tetragonal Al2BaIn2 (I4/mmm, no. 139) was studied in r2SCAN, where its shear modulus equals 32 GPa and its Young modulus equals 79 GPa. CaGeO3 perovskite (Pnma) was studied in Boltzmann equation in r²SCAN, where its r2SCAN BTE coherent share of κ_lat at room temperature equals 9.27 %, its ratio of the largest to the smallest principal lattice thermal conductivity at room temperature calculated with r2SCAN equals 1.11, its r2SCAN phonon thermal conductivity κph in the direction of poorest heat conduction at room temperature equals 8.38 W/m-K, its average frequency-normalised phonon broadening at room temperature at the r2SCAN level equals 2.1 % and its direction-averaged lattice contribution to the thermal conductivity at room temperature from Boltzmann transport theory at the r2SCAN level equals 8.84 W/m-K.